Calculated properties

[PET-MAD-S 1.6 (machine-learned potential)] Sn2SeTe (space group R-3m): energy of formation = -0.34 eV/atom
[DFT (r2SCAN)] trigonal Pb3HfZr2Se9 (space group P3m1, trigonal), external pressure of 1 GPa: theoretical smallest direct gap = 0.627 eV
[DFT (PBEsol)] tetragonal SrAg2Si2 (space group I4/mmm, tetragonal), (001)-plane biaxial strain: +3%, cell clamped out of plane: density of states within about 0.2 eV of the Fermi level = 0.318 states/eV per atom, energy relative to the unstrained cell = 17.97 meV/atom, mean in-plane stress, positive in tension = 4.599 GPa
[DFT (PBEsol)] rhombohedral Al8AsP3Sb4 (space group R3m, rhombohedral), [11-20] axis strained uniaxially by +3%: volume = 25.3 Å³/atom